First-principles data

α-cristobalite SiO2(101) surface with 4.9 single silanol groups/nm², reaction O-Zr(NMe2)3* + H2S → O-Zr(NMe2)2(SH)* + HNMe2 (co-reactant's ligand exchange; following O-H* + Zr(NMe2)4 → O-Zr(NMe2)3* + HNMe2; the grafted Zr is bonded to one O and one OH of the surface), cell area 1.63 nm² by HSE06-D3(BJ)//r2SCAN+rVV10 (remark: r2SCAN+rVV10 missed its lab check on barriers; the starting surface has a lower form) => Ea (from the adsorbed state) 0.28 eV, barrier height measured from the separated reactants -0.24 eV, transition-state energy relative to the adsorbed products 0.87 eV, overall barrier height including desorption, max(Ej − Ei) over all states i and later states j 0.92 eV